| Crystal | Symmetry | Case | Theory | Remark | Result |
|---|---|---|---|---|---|
| cubic boron nitride | - | H at an interstitial site (H_{i}), N↑ − N↓ equivalent to 1 μB at q = 0 and 0 μB at q = -1, higher-lying local minimum at q = 0 | HSE06 | such values missed their lab check | energy released on relaxing charge state 0 from the equilibrium geometry of charge state -1 to its own 1.80 eV; Huang–Rhys S of the final charge state 0 after a vertical transition at the geometry of charge state -1 16; ħΩ (charge 0, 0/-1 configuration coordinate) 108 meV; energy released on relaxing charge state -1 from the equilibrium geometry of charge state 0 to its own 1.12 eV; Huang–Rhys S of the final charge state -1 after a vertical transition at the geometry of charge state 0 11; ħΩ (charge -1, 0/-1 configuration coordinate) 99 meV |
| diffusion of the pair of substitutional Mo and a vacancy on Si sites along the (131) twin boundary in C54 TiSi2 | - | with a the shortest axis and c the longest | r2SCAN | not checked against measurements | energy of the defect at the boundary minus that of the same defect in bulk TiSi2 -1.96 eV |
| wurtzite GaN | P63mc | Fe on Ga's site next to S on N's site, charge 0, spin 2, about Cs symmetry, nucleus: Ga with 4 N at 1.91 to 1.97 Å, 3.15 Å from the atom with the most spin, mean of 2 alike | DD-PBE0 on HSE06 geometries | - | ⁶⁹Ga quadrupolar coupling constant CQ -9.90 MHz; spin density integrated over the atom's Voronoi cell 0.009 electrons |
| Mo–O bond cleavage in MoO2(OH)-OMoO2OH (a cluster model of MoO3) by OH⁻ in aqueous solution | - | extra explicit H2O: 2, etchant: 1 mol/L, reaction type: hydrolysis | r2SCAN-D4/SMD//B3LYP-D4 | this method missed its lab check; includes the metal's uptake of water; the metal may hold too few waters; forms with a further bridge, which can be much lower, were left out | complexation free energy at 25 °C (reactant complex minus separated reactants) -120.6 kJ mol⁻¹; Gibbs free energy of activation for Mo–O bond cleavage at 25 °C relative to the separated reactants -85.8 kJ mol⁻¹; ΔG of the product complex vs. separated reactants (25 °C) -99.4 kJ mol⁻¹ |
| 4H-SiC | P63mc | vanadium (V, which isn't a vacancy) on Si's site next to interstitial C, 4H polytype, charge +1, spin 1, on the quasi-cubic site of Si, about C3v symmetry, nucleus: Si with 4 C at 1.85 to 1.96 Å and 1 V at 2.58 Å, 2.58 Å from the atom with the most spin, mean of 3 alike | PBEsol on HSE06 geometries | the ground state is unsure | spin density integrated over the atom's Voronoi cell 0.025 electrons |
| amorphous ternary oxide containing indium and gallium in a mole ratio of 1 to 2 | - | O atom (bonded to 3 In and 1 Ga at 1.87 to 2.28 Å), quenched sample no. 5, free of defects | HSE06 on r2SCAN geometries | such values missed their lab check; a learned potential made the glass | ¹⁷O quadrupolar coupling constant C_Q 2.79 MHz |
| amorphous ternary oxide containing gallium and zinc in a mole ratio of 5 to 1 | - | O atom (neighbours Ga at 1.83 Å (which has 4 O), Ga at 1.87 Å (5 O), Ga at 1.93 Å (5 O); 2.48 Å from the defect) at an O vacancy holding two H (charge 0; as two H on metals; the missing O was bonded to 3 Ga; nearest metals Ga at 1.9 Å, Ga at 2.1 Å, Ga at 2.6 Å, Ga at 3.0 Å and Ga at 3.4 Å) | r2SCAN | such values missed their lab check; a learned potential made the glass | ¹⁷O quadrupolar coupling constant C_Q 5.76 MHz; asymmetry parameter η of the electric field gradient tensor 0.30 |
| monoclinic HfO2 | P21/c | W on Hf's site next to Y on Hf's site, charge 0, spin 1/2, about C1 symmetry, nucleus: Y with 7 O at 2.16 to 2.35 Å, part of the defect, 3.31 Å from the atom with the most spin | HSE06 | - | spin density integrated over the atom's Voronoi cell 0.001 electrons; s-orbital spin population in the atom's PAW sphere 0.001 electrons; net p-electron spin within the atom's projector augmented-wave sphere 0.001 electrons |